transition-state theory on r2SCAN+rVV10 (no better than guessing on published processes) gives the initial uptake of RuO4 after the inhibitor acetylacetone (enol) (100 Pa; a layer with a one-molecule gap in each cell wherever it stays) on bare TiN(100) versus amorphous SiO2 with 4.1 OH per nm² (under 10 Pa of precursor) (remark: this method missed its lab check on sticking probabilities; first steps on ideal surfaces, not a film's selectivity; one patch of a glass that a learned potential made; the limits are for a further step that takes 1 s or no time; the slab has a lower form; this approach missed its lab check on selectivity; uptake on TiN(100) is rough) a lower limit of log10(uptake rate on TiN(100) / uptake rate on SiO2) at 150 °C of 11.3, a lower limit of log10(uptake rate on TiN(100) / uptake rate on SiO2) at 250 °C of 10.0, a lower limit of log10(uptake rate on TiN(100) / uptake rate on SiO2) at 350 °C of 9.1, an upper limit of log10 of the uptake rate on TiN(100) over that on SiO2 at 150 °C of 23.4, an upper limit of log10 of the uptake rate on TiN(100) over that on SiO2 at 250 °C of 22.0 and an upper limit of log10 of the uptake rate on TiN(100) over that on SiO2 at 350 °C of 21.1.